At the SCAN level, cubic RuO2 (ruthenium oxide) in Pa-3 shows a spin moment of Ru of 0.72 μB. At the r²SCAN level, layered perovskite Sr2RuO4 in I4/mmm shows a spin moment of Ru of 1.09 μB. At the HSEsol level, CsCl-type RuGa shows a spin moment of Ru of 0.22 μB.